Crystal  Space group  Case  observed  Theory  Remark  Result
D022 NbAl$_{3}$  I4/mmm  germanium at the aluminum position (Ge$_{\mathrm{Al}}$) (site 2 of 2), 1 out of 27  -  PBEsol  -  lattice constant a 3.825 Å; lattice constant c 8.545 Å; mean distance from the doped site to its 12 nearest neighbours 2.823 Å; change in volume per atom -0.191 %
Cs2PbO3  Cmcm  neutral O vacancy (3-fold site), 36-atom cell, from the pure elements  -  PBEsol  -  defect formation energy 1.23 eV
alpha-Fe  -  (001) facet, 18.4 Å slab  -  LDA  -  net moment 2.27 μB/atom
LiVO$_{2}$  R$\bar{3}$m  -  -  r²SCAN  -  density of states within about 0.2 eV of the Fermi level 0.512 states/eV per atom; mean Fermi velocity 2.961 10⁵ m/s
YB12  Fm-3m  -  -  r²SCAN  doubtful  density of states within about 0.4 eV of the Fermi level 0.072 states/eV per atom
SnPbSi$_{3}$Ge$_{5}$  P1  -  -  PBEsol  -  volume 24.2 Å³/atom
wurtzite BN  -  (11$\bar{2}$0) facet, 5.1 Å slab  -  PBEsol  -  surface energy 2.48 J/m2
L10 NiFe  -  (110) facet, 8.8 Å slab  -  PBE  -  net moment 1.68 μB/atom
Ti$_{4}$CN  C2/m  (100) facet, 13.4 Å slab  -  PBE  -  density of states within about 0.2 eV of the Fermi level 0.696 states/eV per atom
Bi3Sb3Se4Te5  P1  -  -  PBE+D3(BJ)  -  lattice constant a 4.212 Å; lattice constant b 10.17 Å; lattice constant c 11.17 Å
TaNb3Ru4  Cmmm  (010) surface, 18.0 Å film  -  PBE  -  density of states within about 0.2 eV of the Fermi level 0.877 states/eV per atom
Si$_{2}$CGe  R3m  antimony at the silicon position (Sb$_{\mathrm{Si}}$) (3-fold site), 12.5% Sb substitution  -  PBEsol  -  density of states within about 0.4 eV of the Fermi level 0.212 states/eV per atom
SiGe  P-6m2  Bi substituting for Ge, under +0.8% of biaxial strain in the (0001) plane, 1 in 18  -  PBEsol  -  lattice constant a 3.938 Å; lattice constant c 6.478 Å; mean distance from the doped site to its 4 nearest neighbours 2.669 Å; change in volume per atom 0.829 %
diamond cubic Si  -  (111) facet, d$_{slab}$ = 9.5 Å, hydrogen termination  -  HSEsol  -  ionization energy 5.24 eV
BaPb$_{3}$S$_{2}$O$_{10}$  Cm  -  -  SevenNet-l3i5 (machine-learned potential)  -  highest zone-centre vibration of the computed cell 1036 cm⁻¹; energy of mixing from Pb2SO5 and Ba2SO5 in the C2/m structure -32.67 meV/atom
pyrite PdSe$_{2}$  -  (010) facet, 6.4 Å slab  PdSe2 (Pbca): electron affinity 4.35 eV (nanostructure, 10.5 nm thick nanosheet)  r²SCAN  -  electron affinity 5.22 eV
ZnTe  -  (10-10) film, about 7 Å thick  -  PBE  -  ionization energy 5.16 eV
PtAl  -  (110) film, about 13 Å thick, with Mn for the outermost Al  -  PBE+rVV10L  -  net moment 0.70 μB/atom
ZrSSe  R3m  2D sheet, 3-layer  -  PBE+D3(BJ)  -  cleavage energy 0.45 J/m2
ordered Hf$_{0.5}$Zr$_{0.5}$GeO$_{4}$  C2  indium at the germanium position (In$_{\mathrm{Ge}}$) (site 1 of 2), 1 out of 4  -  PBE  -  net spin moment of the cell 1.001 μB; largest spin moment on one atom 0.068 μB
ordered Mg$_{0.5}$Zn$_{0.5}$O  P3m1  (11$\bar{2}$0) facet, 6.5 Å slab  -  LDA  -  electron affinity 4.01 eV
rhombohedral BaTiO$_{3}$  -  neutral titanium vacancy (V$_{\mathrm{Ti}}$), 35-atom supercell at +1.2% (0001) epitaxial strain  -  PBE  -  net spin moment of the cell 4.001 μB; largest spin moment on one atom 0.269 μB
MgCdCaO$_{3}$  C2/m  -  -  r²SCAN  -  static permittivity 10.0
PbFCl-type YOCl  -  zirconium at the yttrium position (Zr$_{\mathrm{Y}}$), 1 out of 8  -  HSE06@PBE  -  computed widest gap near the Fermi level 4.774 eV; computed gap between filled and empty levels 1.754 eV; net spin moment of the cell 1 μB; largest spin moment on one atom 0.537 μB